First-principles data

[PBEsol on HSE06 geometries] hexagonal La2O3 (P-3m1, #164), Al_La–H_i center, charge 0, spin 1/2, about C1 symmetry, nucleus: La with 7 O at 2.33 to 2.76 Å, 6.75 Å from the atom with the most spin (remark: this charge is never the stable one; the cell is far too small for this state; the isotropic part lacks core polarization): A_iso(¹³⁹La) = 22.0 MHz, ¹³⁹La dipolar hyperfine term A_dip (A∥ = A_iso + 2A_dip) = -0.36 MHz